Computed values

Compound, Symmetry, System, Functional, Remark, Result
SrAgIn2, R3m, -, PBEsol, -, lowest Γ-point phonon frequency excluding acoustic modes (imaginary reported as negative) 56.57 cm^-1; 300 K lattice-scattering resistivity in the basal plane 23.67 μΩ cm; 300 K lattice-scattering resistivity along c 54.40 μΩ cm; electron-phonon coupling constant λ 0.616; electron mean free path at room temperature 7.241 nm
Hf2ZrTa3Fe6, Cmmm, -, r2SCAN, -, lowest Γ-point phonon frequency excluding acoustic modes (imaginary reported as negative) 90.27 cm^-1
rhombohedral TlBiS2, R-3m, at p = 1 GPa, PBEsol, -, lowest Γ-point phonon frequency excluding acoustic modes (imaginary reported as negative) 46.75 cm^-1
NiSi, Pmmn, +4.5% shear strain between [010] and [100], PET-MAD-S 1.6 (machine-learned potential), -, lowest Γ-point phonon frequency excluding acoustic modes (imaginary reported as negative) 169.3 cm^-1
Ba2Mn2FeCoP4, C222, at 6 GPa, PET-OMAD-S (machine-learned potential), -, lowest Γ-point phonon frequency excluding acoustic modes (imaginary reported as negative) 110.9 cm^-1
rhombohedral MgCd3S2Se2, R3m, at p = 4.5 GPa, PBEsol, -, lowest Γ-point phonon frequency excluding acoustic modes (imaginary reported as negative) 20.57 cm^-1
tetragonal KH4WNS4, I-4, -, rev-vdW-DF2, -, lowest Γ-point phonon frequency excluding acoustic modes (imaginary reported as negative) 51.26 cm^-1
rhombohedral AlB3As4, R3m, at p = 10 GPa, PBEsol, -, lowest Γ-point phonon frequency excluding acoustic modes (imaginary reported as negative) 54.53 cm^-1
monoclinic CsKIn2O2, Cm, -, r2SCAN, -, lowest Γ-point phonon frequency excluding acoustic modes (imaginary reported as negative) 54.22 cm^-1; average high-frequency dielectric constant 5.104; directionally averaged long-wavelength refractive index 2.259
orthorhombic V2NiSi2, Immm, -, r2SCAN, -, lowest Γ-point phonon frequency excluding acoustic modes (imaginary reported as negative) 99.55 cm^-1
cubic Rh7Al, Fm-3m, -, PET-MAD-S 1.6 (machine-learned potential), -, lowest Γ-point phonon frequency excluding acoustic modes (imaginary reported as negative) 103.1 cm^-1
tetragonal Y2GaSb4, P-4m2, -, PET-OMAD-S (machine-learned potential), -, lowest Γ-point phonon frequency excluding acoustic modes (imaginary reported as negative) 66.00 cm^-1
tetragonal SrMgSi3, I-4m2, -, PET-MAD-S 1.6 (machine-learned potential), -, lowest Γ-point phonon frequency excluding acoustic modes (imaginary reported as negative) 87.01 cm^-1
rhombohedral Ag5Sn, R32, +3.6% biaxial (10-10) strain at constant perpendicular cell length, r2SCAN, -, lowest Γ-point phonon frequency excluding acoustic modes (imaginary reported as negative) 47.47 cm^-1
monoclinic HfSn2S5Se, Cm, under uniaxial strain of -1.5% in the [001] direction, r2SCAN+D3(BJ), -, lowest Γ-point phonon frequency excluding acoustic modes (imaginary reported as negative) 37.60 cm^-1
monoclinic ScAlN2, Cm, keeping the ScGaN2 lattice, PET-MAD-S 1.6 (machine-learned potential), -, lowest Γ-point phonon frequency excluding acoustic modes (imaginary reported as negative) 154.3 cm^-1
rhombohedral ZnY2GeO6, R-3, -, HSE06, -, lowest Γ-point phonon frequency excluding acoustic modes (imaginary reported as negative) 107.5 cm^-1
trigonal CdZn5Te6, P3m1, keeping the MgZn5Te6 lattice, r2SCAN, -, lowest Γ-point phonon frequency excluding acoustic modes (imaginary reported as negative) 23.37 cm^-1; average high-frequency dielectric constant 7.761; directionally averaged long-wavelength refractive index 2.786
Ba2H3Br, P-3m1, -, r2SCAN+D3(BJ), -, lowest Γ-point phonon frequency excluding acoustic modes (imaginary reported as negative) 71.49 cm^-1; average high-frequency dielectric constant 3.976; directionally averaged long-wavelength refractive index 1.994; birefringence n∥ − n⊥ relative to the optic axis -0.094
Pb2MgSnTe4, R-3m, -, r2SCAN, -, lowest Γ-point phonon frequency excluding acoustic modes (imaginary reported as negative) 35.72 cm^-1
CdZn7S5Se3, P3m1, -, PET-OMat-S (machine-learned potential), -, lowest Γ-point phonon frequency excluding acoustic modes (imaginary reported as negative) 26.56 cm^-1
Au2HgGeTe4, I-42m, +1% uniaxial strain along [100], PBEsol, -, lowest Γ-point phonon frequency excluding acoustic modes (imaginary reported as negative) 18.55 cm^-1
monoclinic Ni2Pt2Al, C2/m, -, r2SCAN, -, lowest Γ-point phonon frequency excluding acoustic modes (imaginary reported as negative) 110.7 cm^-1
tetragonal LiBa4AuC2O10, I-42m, -, PBEsol, -, lowest Γ-point phonon frequency excluding acoustic modes (imaginary reported as negative) 50.04 cm^-1; average high-frequency dielectric constant 3.821; directionally averaged long-wavelength refractive index 1.955; birefringence n∥ − n⊥ relative to the optic axis -0.043
CdZn4S3Te2, R3m, -, Stillinger-Weber (force field), -, lowest Γ-point phonon frequency excluding acoustic modes (imaginary reported as negative) 41.53 cm^-1
monoclinic Nb5V, C2/m, -, PBEsol, -, lowest Γ-point phonon frequency excluding acoustic modes (imaginary reported as negative) 119.1 cm^-1
cubic Ba4Zr3PbO12, Im-3m, -, HSE06, doubtful: two programs disagree under PBEsol, lowest Γ-point phonon frequency excluding acoustic modes (imaginary reported as negative) 49.44 cm^-1
cubic Ba2MgCrO6, Fm-3m, -, PBEsol, -, lowest Γ-point phonon frequency excluding acoustic modes (imaginary reported as negative) 125.0 cm^-1
tetragonal CuAgZnGeS4, I-4, -, PET-OMAD-S (machine-learned potential), -, lowest Γ-point phonon frequency excluding acoustic modes (imaginary reported as negative) 60.08 cm^-1
monoclinic Rb2ZrCl2Br4, C2/m, under uniaxial strain of -1% in the [010] direction, r2SCAN, -, lowest Γ-point phonon frequency excluding acoustic modes (imaginary reported as negative) 12.37 cm^-1; average high-frequency dielectric constant 3.170; directionally averaged long-wavelength refractive index 1.780
Cu5Ga, Cmmm, -, PBEsol, -, lowest Γ-point phonon frequency excluding acoustic modes (imaginary reported as negative) 138.7 cm^-1
cubic Fr2PdH6, Fm-3m, at p = 3 GPa, PBEsol, -, lowest Γ-point phonon frequency excluding acoustic modes (imaginary reported as negative) 55.31 cm^-1; average high-frequency dielectric constant 3.383; directionally averaged long-wavelength refractive index 1.839; birefringence n∥ − n⊥ relative to the optic axis 0.000